CdS (space group P63mc), (0001) intrinsic stacking fault with ...ABABCBCB... stacking, 2% biaxial tensile strain in the plane, periodic repeat of 50 Å
functional: HSE06 on r2SCAN geometries
remark: not checked against measurements
calculated narrowing of the energy gap Eg: 0.016 eV
ΔE_VBM (E_VBM minus that of the perfect crystal): 0.005 eV
E_CBM − E_CBM(perfect crystal): -0.011 eV
calculated bandgap of the fault-free crystal: 2.121 eV